{"formula": "wurtzite GaN", "sg": "P6_3mc", "case": "silicon at the nitrogen position (Si_N), charge 0, spin 1/2, about C1 symmetry, nucleus: Ga with 3 N at 1.93 to 1.96 Å and 1 Si at 2.23 Å, 2.23 Å from the atom with the most spin", "xc": "DD-PBE0 on HSE06 geometries", "remark": "the isotropic part lacks core polarization", "⁶⁹Ga isotropic hyperfine coupling [MHz]": 31.0, "anisotropic part (A∥ − a_iso)/2 of the ⁶⁹Ga hyperfine interaction [MHz]": 15.6}